First-principles data

Ti₅CrN₆ in C2/m, #12 / HSEsol (remark: not the ground state) / magnetic moment per atom 0.2 μB per atom
MgNi₂O₃ in Immm, #71 / HSE06 (remark: not the ground state) / magnetic moment per atom 0.7 μB per atom
CoPd₄Ni₂Ag in P4mm, #99, lattice fixed to that of CoPd₄Ni₂Cu / PBEsol / magnetic moment per atom 0.6 μB per atom
CoPtNiGa in P4/nmm, #129 / mBEEF / magnetic moment per atom 0.6 μB per atom